Compound, Symmetry, Case, Theory, Remark, Average nearest-neighbor distance around La (CN = 14) [Å]
Fe2YLaC4, P1, superlattice period 1 + 1, GGA-PBEsol, doubtful, 2.835